Formula; Space group; Theory; Remark; Result
Pt₆Y₂Ge; P3̄m1; r2SCAN; -; bulk elastic modulus 177 GPa
NbAu3; P4/mmm; r2SCAN; -; "interband ε2 at 3 eV 15; interband ε2 at 5 eV 8.8"
TaNiPd6; I4/mmm; r2SCAN; -; "Ni quadrupolar coupling constant CQ (absolute value) 18.8 MHz; highest Ni NQR frequency 9.38 MHz"
Mg2ZnGa9; P4/mmm; r2SCAN; -; "mean Mg Bader volume 6.2 Å³; mean Zn Bader volume 15.3 Å³; mean Ga Bader volume 20.2 Å³"
PdVTi₄; C2/m; r2SCAN; -; "mean atoms-in-molecules (AIM) charge on Ti 0.56 e; mean atoms-in-molecules (AIM) charge on V -0.49 e; mean atoms-in-molecules (AIM) charge on Pd -1.75 e"
MnCe₂RaS₅; I4/mcm; r2SCAN; -; average volume per atom 25 Å3/atom
Ga₂Sr₆N; P2₁/c; r2SCAN; -; net spin moment 0.0 Bohr magnetons per atom
CaGeP₂O₈; C2/c; r2SCAN; -; "elastic stiffness constant C11 110 GPa; elastic stiffness constant C12 52.1 GPa; elastic stiffness constant C13 35.0 GPa; elastic stiffness constant C22 275 GPa; elastic stiffness constant C23 92.6 GPa; elastic stiffness constant C33 174 GPa"
PuNa₂RbI₆; R3; r²SCAN+U; -; "4p-projected electron count per Rb site in the occupied bands 6.0; DOS-weighted average of E − E_VBM over occupied Rb 4p states -9.98 eV; 6d-projected electron count per Pu site in the occupied bands 2.0; 5f-projected electron count per Pu site in the occupied bands 5.3; DOS-weighted average of E − E_VBM over occupied Pu 5f states -0.74 eV; 5p-projected electron count per I site in the occupied bands 5.5"
NbFePt6; P4/mmm; r2SCAN; metallic, and in good metals electrons carry most of the heat; "Pugh's ratio B/G 2.68; longitudinal sound velocity 4.61 km s⁻¹; S-wave velocity VS 2.30 km s⁻¹; average speed of sound 2.58 km s⁻¹; Debye temperature θD 311 K; minimum lattice thermal conductivity 0.84 W/m-K"
EuSrCl₄; P4/mmm; r²SCAN+rVV10; -; "DOS effective mass md* of the conduction band 0.50 m_e; conduction band effective density of states Nc at 300 K 9e+18 cm⁻³; energy separation to the next conduction band of the same spin 0.07 eV; energy distance to the bottom of the conduction band of opposite spin 0.38 eV; hole DOS mass mdh 17 m_e; hole effective density of states (Nv) at 300 K 1.8e+21 cm⁻³"
BiIn₇; I4/mmm; r2SCAN; -; "interband ε2 at 0.5 eV 214; interband ε2 at 0.75 eV 107; interband ε2 at 1 eV 62; interband ε2 at 1.25 eV 43; interband ε2 at 1.5 eV 34; interband ε2 at 2 eV 18"
Co₂SrCsBr₈; P1̄; r²SCAN+U+rVV10; -; "DOS effective mass md* of the conduction band 11 m_e; conduction band effective density of states Nc at 300 K 9.1e+20 cm⁻³; energy separation to the next conduction band of the same spin 2.54 eV; effective mass (holes) 8.1 m_e; hole DOS mass mdh 9.2 m_e; hole effective density of states (Nv) at 300 K 7e+20 cm⁻³"
AgBaAs; I4₁md; r²SCAN+rVV10; -; electron band mass 0.08 m_e
C₁₅H₁₈N₂O₄S; P1̄; r²SCAN+rVV10; -; ΔEf -0.2 eV atom⁻¹
CdKRb₂H₅; I4/mcm; r2SCAN; -; "DOS effective mass md* of the conduction band 0.58 m_e; conduction band effective density of states Nc at 300 K 1.1e+19 cm⁻³; energy separation between the two lowest conduction bands 0.05 eV; effective mass (holes) 1.7 m_e; hole DOS mass mdh 1.6 m_e; hole effective density of states (Nv) at 300 K 5e+19 cm⁻³"